When the reaction Si-O + NH3 → Si-NH2 + H-O of one molecule with one Si-O bond in Si44O66 model of amorphous SiOₓ with x = 1.5 (one site picked for a low-lying product, d(Si–O) = 1.63 Å, ∠Si–O–Si = 153°, attacked Si bound to 4 O, leaving O to 2 Si) is calculated with rev-vdW-DF2 on r²SCAN+rVV10 geometries (remark: not checked against measurements; the glass is a bond-switching model), the relative energy ΔE of the reactant complex (free gas + empty glass = 0) is -0.30 eV.

When the reaction Si-C + HBr → Si-Br + H-C of one molecule with one Si-C bond in amorphous SiOCN with 11 at.% H (Si40O40N18C10H14 model) (at a representative 1.88 Å Si–C bond, attacked Si coordinated by 2 O, 1 N and 1 C, leaving C by 2 H and 2 Si at 106°, 106° and 129° to the bond) is calculated with r²SCAN+rVV10 (remark: not checked against measurements; the glass is a bond-switching model), the relative energy ΔE of the reactant complex (free gas + empty glass = 0) is -0.55 eV.

We ran r²SCAN+rVV10 on the reaction Ge-Se + HF → Ge-F + H-Se of one molecule with one Ge-Se bond in amorphous GeSe2 (at one 2.44 Å bond picked for a low transition state, with the attacked Ge bonded to 2 Se, and the leaving Se to 2 Ge at an angle of 94° to the bond) (remark: not checked against measurements; a learned potential made the glass) and found that its relative energy ΔE of the reactant complex (free gas + empty glass = 0) is -0.40 eV.

We ran r²SCAN+rVV10 on the reaction W-O + HF → W-F + H-O of one molecule with one W-O bond in a-WO3 (scission of a representative 1.93 Å bond, with 6 O around the attacked tungsten and 2 W subtending 109° at the leaving oxygen) (remark: not checked against measurements; a learned potential made the glass; its cells are open ones, with large voids; the search is unsure in glasses with a metal) and found that its relative energy ΔE of the reactant complex (free gas + empty glass = 0) is -0.47 eV.

We ran PBE0-D3(BJ) on r²SCAN+rVV10 geometries on the reaction B-N + HCl → B-Cl + H-N of one molecule with one B-N bond in trigonally bonded (sp²) a-BN (single reaction site picked for a low TS: breaking bond 1.44 Å, first shell of attacked B 3 N, first shell of leaving N 3 B, angles to the bond at leaving atom 106° and 112°) (remark: not checked against measurements; the glass is a bond-switching model) and found that its relative energy ΔE of the reactant complex (free gas + empty glass = 0) is -0.50 eV.

We ran r²SCAN+rVV10 on the reaction Si-H + HCl → Si-Cl + H2 of one molecule with one Si-H bond in hydrogenated amorphous silicon carbonitride (SiCN:H) with 21% H (modelled as Si46N32C26H28) (at one 1.49 Å bond picked for a low transition state and for a low product, with the attacked Si bonded to 1 H, 2 N and 1 C, and the leaving H to 1 Si) (remark: not checked against measurements; the glass is a bond-switching model; this glass's gap and easiest reactions may be those of defects) and found that its relative energy ΔE of the reactant complex (free gas + empty glass = 0) is -0.25 eV.

We ran rev-vdW-DF2 on r²SCAN+rVV10 geometries on the reaction Ga-O + H2S → Ga-SH + H-O of one molecule with one Ga-O bond in a-Ga2O3 (single reaction site picked for a low TS: breaking bond 1.91 Å, first shell of attacked Ga 5 O, first shell of leaving O 3 Ga, angles to the bond at leaving atom 120° and 121°) (remark: not checked against measurements; a learned potential made the glass; the search is unsure in glasses with a metal) and found that its relative energy ΔE of the reactant complex (free gas + empty glass = 0) is 0.14 eV.

When the reaction Si-C + HBr → Si-Br + H-C of one molecule with one Si-C bond in non-crystalline SiC hydrogenated to 42 at.% H (cell formula Si40C44H60) (at one typical 1.88 Å bond of the attacked SiC4 unit, leaving-group C attached to 2 H and 2 Si, its other bonds at 107°, 108° and 111° to this one) is calculated with rev-vdW-DF2 on r²SCAN+rVV10 geometries (remark: not checked against measurements; the glass is a bond-switching model), the relative energy ΔE of the reactant complex (free gas + empty glass = 0) is -0.27 eV.

We ran r²SCAN+rVV10 on the reaction Si-O + H2 → Si-H + H-O of one molecule with one Si-O bond in glassy SiO2 of low density (one site picked for a low-lying product, d(Si–O) = 1.64 Å, ∠Si–O–Si = 134°, attacked Si bound to 4 O, leaving O to 2 Si) (remark: not checked against measurements; the glass is a bond-switching model) and found that its relative energy ΔE of the reactant complex (free gas + empty glass = 0) is -0.10 eV.

When the reaction Hf-N + H2 → Hf-H + H-N of one molecule with one Hf-N bond in a-Hf2Si2O5N2 (scission of a representative 2.46 Å bond, with 5 O and 3 N around the attacked hafnium and 1 Si and 3 Hf around the leaving nitrogen, whose other bonds lie 94°, 94° and 127° from it) is calculated with r²SCAN+rVV10 (remark: not checked against measurements; a learned potential made the glass; the search is unsure in glasses with a metal), the relative energy ΔE of the reactant complex (free gas + empty glass = 0) is 1.00 eV.